Simulation summary

* RbMg2GaF6 (R3m): r²SCAN net spin moment 0.00 μB per atom
* Ca6Zn3Ga5 (Pmm2): r²SCAN+rVV10 theoretical density 3.98 g/cm³, atomization energy per atom 2.84 eV/atom, DOS at the Fermi level 0.449 per eV per atom
* RbNaPbO3 (C2/c): r²SCAN+rVV10 theoretical density 5.95 g/cm³, E_compound − E_competing phases 36 meV per atom, atomization energy per atom 3.70 eV/atom
* Sb2Te2Se (#160): HSE06+D3 theoretical density 6.61 g/cm³
* ordered Mg0.5Zn0.5Se2C2N2 (#2): r²SCAN formation enthalpy 0.03 eV/atom
* AlPaTiO6 (#149): HSE06 theoretical VBM–CBM gap 4.45 eV
* LaCl2 (lanthanum dichloride) (#139): r²SCAN ρ(300 K) for 8 nm × 8 nm wire from r2SCAN 37.6 μΩ-cm
* YPt3P (#99): r²SCAN net spin moment 0.00 μB per atom
* scheelite-type sodium pertechnetate: r²SCAN+rVV10 net spin moment 0.00 μB per atom
* ScPdAl5 (#123): PBEsol theoretical density 4.00 g/cm³, DOS at the Fermi level 0.30 per eV per atom
* K2LiNbO4 (#4): r²SCAN theoretical density 3.11 g/cm³, E_compound − E_competing phases 24 meV per atom, atomization energy per atom 5.08 eV/atom
* Na2Pd3O4 (#71): r²SCAN formation enthalpy -0.99 eV/atom